the reaction AlH(acac)* → Al(acac)* + H* on Al-terminated θ-CuAl2(001), acac: acetylacetonate | optB88-vdW//rev-vdW-DF2 (remark: the same calculation in rev-vdW-DF2 missed its lab check; the surface itself rearranges) | reaction barrier measured from the adsorbed reactant 1.12 eV
2-atom Ir cluster on bare bixbyite In2O3(111), lowest form found, including any reaction with the surface | r2SCAN+rVV10 (remark: this method missed its lab check; it reacts with the surface, and a lower structure may well be missing) | cluster binding energy per atom vs. separated adatoms on the surface (positive = bound) 0.56 eV | energy per atom above the bulk-metal reference 2.58 eV | energy released per atom on forming the adsorbed cluster from free gas-phase atoms (positive if exothermic) 4.99 eV
bare (110) face of tungsten, Mo(CO)6 adsorbed on a full inhibitor layer of 1,3-dimethylimidazol-2-ylidene (bound by IMe → C5H7N2* + ½ H2; 3.4 per nm²), less one molecule per cell,, 1.48 nm² cell | transition-state theory on rev-vdW-DF2//r2SCAN+rVV10 (remark: not checked against measurements; the adsorbed molecule has taken so much charge that it has all but reacted; with estimated vibrations) | Arrhenius E_des for intact molecular desorption at 250 °C 3.80 eV | log10(k_des/s⁻¹) for molecular desorption at 150 °C -25.8 | log10(k_des/s⁻¹) for molecular desorption at 250 °C -17.1 | log10(k_des/s⁻¹) for molecular desorption at 350 °C -11.2
Cl substituting for Co at the coincidence interface of Si-terminated CoSi2(111) with N-terminated wurtzite AlN(000-1), one solute atom per 1.10 nm², matched at 9:13 surface cells, rotated by 13.9°, AlN strained by 0.7% and 0.7% | RPBE (remark: not checked against measurements; an idealized interface, with no sites tried inside the AlN) | segregation energy at the most stable site, relative to a substitutional site in bulk CoSi2 (negative = favorable segregation) -1.78 eV
adsorbate-free Mo (110) facet, O atom (bonded to C, and to Mo of the surface) of intact adsorbed Mo(CO)6, coverage 0.89 per nm² | RPBE ΔSCF on r2SCAN+rVV10 geometries (remark: its lab check passed, but had no case like this; partly dissociated, with a bond stretched by over 18%) | O 1s BE (vs. E_F, one-point calibration to experiment) 531.06 eV
Ge-doped m-ZrO2 (P21/c), 12.5 cat% Ge, stress-free, one quasi-random Zr28Ge4O64 cell | r2SCAN+rVV10 (remark: not checked against measurements; the monoclinic phase is strongly distorted) | min(a_pc, b_pc, c_pc) 5.102 Å | intermediate axis length of the pseudocubic unit cell 5.107 Å | largest of the three pseudocubic cell lengths 5.354 Å
Hf (single atom) / free-standing pristine 1L 1H-TaS2, at the transition state for passing through | rev-vdW-DF2 | deformation energy, E_def, of the 2D sheet 6.59 eV
gaseous Zn(C2H5)Br, 10 Pa in 100 Pa of N2 | unimolecular rate theory on ωB97M(2)//PBE0-D3(BJ) (remark: the same calculation in ωB97M-V missed its lab check on main-group rates) | log10 of the total unimolecular decomposition rate constant in s⁻¹ at 100 °C, one-step channels -17.8 | log10 of the total unimolecular decomposition rate constant in s⁻¹ at 200 °C, one-step channels -11.2 | log10 of the total unimolecular decomposition rate constant in s⁻¹ at 300 °C, one-step channels -7.0 | log10 of the total unimolecular decomposition rate constant in s⁻¹ at 400 °C, one-step channels -3.9 | decomposition temperature at a total one-step unimolecular rate of 0.01 s⁻¹ 480 °C
MnP-type PdSn, r2SCAN structure, axes b < a < c | r2SCAN + spin-orbit coupling | ballistic-limit conductance per cross-sectional area, current crossing the (001) plane 0.366 ×10¹⁵ S/m² | ballistic-limit conductance per cross-sectional area, current crossing the (100) plane 0.449 ×10¹⁵ S/m² | ballistic-limit conductance per cross-sectional area, current crossing the (010) plane 0.442 ×10¹⁵ S/m² | ballistic-limit conductance per cross-sectional area, current crossing the (110) plane 0.468 ×10¹⁵ S/m² | ballistic-limit conductance per cross-sectional area, current crossing the (101) plane 0.452 ×10¹⁵ S/m² | ballistic-limit conductance per cross-sectional area, current crossing the (011) plane 0.435 ×10¹⁵ S/m²
the transition state of the gas-phase silylation CuI + Si2H6 → Cu(SiH3) + SiH3I, singlet path | ωB97X-D3(BJ) | magnitude of the imaginary vibrational frequency 168 1/cm | r_Cu–Si (extra reactant–reactant bond) 2.35 Å | Mayer bond index of the additional Cu–Si bond joining the two reactants 0.56 | Hirshfeld partial charge summed over the first reactant's atoms 0.14 e
Ru [Fm-3m], interstitial F at the intrinsic stacking fault on (111), relative to its lowest site in the bulk | PBEsol on rescaled r2SCAN geometries (VASP) (remark: not checked against measurements) | site energy at 2.7 Å from the fault center with 4 Ru neighbors 0.247 eV | site energy at 4.8 Å from the fault center with 4 Ru neighbors -0.027 eV
amorphous multicomponent oxide with In, Ga and Zn cations in a mole ratio of 3:1:2, O atom (bonded to 1 In and 2 Zn at 1.89 to 2.04 Å), defect-free, quenched sample 1 | HSE06 on r2SCAN geometries (remark: such values missed their lab check; a learned potential made the glass) | oxygen-17 quadrupolar coupling C_Q 4.39 MHz
one added water molecule (whole or as two hydroxyls) in amorphous Ga-Zn oxide (Ga:Zn = 1:5), at a site beside a void where it rests at charge 0 as two hydroxyls, with O bonded to Ga at 1.90 Å, Zn at 2.01 Å, Zn at 2.10 Å, and O bonded to Zn at 1.95 Å, Zn at 2.06 Å, Fermi level at the conduction band minimum, against water vapour | HSE06 (relaxed in HSE06) (remark: a learned potential made the glass; not checked against measurements, and a related check on crystals missed; without dispersion; one site in one model) | ΔE_f (charge 0) -1.32 eV
LiBaGe2 [Pnma], r2SCAN structure, axes b < a < c | DFT (r2SCAN) | ballistic-limit conductance per cross-sectional area, current crossing the (111) plane 0.217 ×10¹⁵ S/m²
one Zn adatom on Stone-Wales-defective free-standing graphene | RPBE on r2SCAN+rVV10 geometries (remark: the same calculation in r2SCAN+rVV10 missed its lab check) | binding strength at the deepest site, measured from the isolated atom (positive if bound) -0.11 eV | ΔE_TS for atom permeation, referenced to the gas-phase atom 6.37 eV | energy of the most strongly bound site measured from the adatom state on the pristine sheet 0.01 eV | E_TS for penetration vs. adatom on the pristine sheet 6.27 eV
ZrO2:Gd (Pca2₁, 6.25% cation-site substitution, 1.56% of O sites vacant for charge balance), (001) film at +2% biaxial strain, one quasi-random Zr30Gd2O63 cell, uniform polarization reversal through the tetragonal structure | r2SCAN+rVV10 (remark: this method missed its lab check; the tetragonal structure is no minimum here, so the path may pass by others; real films switch at far lower fields) | E_c,int from the path's maximum slope, forward direction 5.9 MV/cm | homogeneous-switching coercive field from the path's steepest slope, backward 4.7 MV/cm